First-principles data

A C atom (in C2H5; bonded to 2 H and C, and to Si of the surface) of reacted C2H4 (turned into C2H5 (with H from the slab, on Si)) on H-terminated Si(100)-(2×1) (one H per dimer atom) (areal coverage of 0.85 per square nanometer) was studied in PBEsol ΔSCF on r²SCAN+rVV10 geometries (remark: other products may be lower), where its C 1s core ionization energy (relative to the vacuum level of the surface with no adsorbate, calibrated using one experimental peak) equals 288.83 eV.

An O atom (bonded to 1 Ga and 2 Zn at 1.84 to 1.95 Å) in amorphous indium gallium zinc oxide with an atomic ratio of In:Ga:Zn = 2:2:1 (quenched, defect-free, sample ID 5) was studied in HSE06 on r²SCAN geometries (remark: such values missed their lab check; a learned potential made the glass; the sign means little, as η is near 1), where its ¹⁷O C_Q equals -3.64 MHz.